DFT results

an O vacancy with added F near the interface of amorphous SiO2 on amorphous InGaZnO4, 3.3 Å into the amorphous InGaZnO4 from interface 1 / HSE06 (remark: one site in one model; includes a wider rearrangement of the stack; a lower structure may be missing; not checked against measurements) / binding energy (positive if bound) relative to interstitial F 5.1 Å into the amorphous InGaZnO<sub>4</sub>, Fermi level at the VBM of amorphous InGaZnO<sub>4</sub> -1.58 eV / F binding energy relative to interstitial F 5.1 Å into a-InGaZnO<sub>4</sub>, positive if bound, E<sub>F</sub> at midgap of a-InGaZnO<sub>4</sub> 1.04 eV / binding energy (positive if bound) relative to interstitial F 5.1 Å into the amorphous InGaZnO<sub>4</sub>, Fermi level at the CBM of amorphous InGaZnO<sub>4</sub> 1.45 eV